DFT results

gaseous TiCl3(NEt2), name: trichloro(diethylamido)titanium by B2GP-PLYP-D3(BJ)//ωB97X-D3(BJ) (remark: not checked against measurements; the ion is at best metastable) → AIE 8.60 eV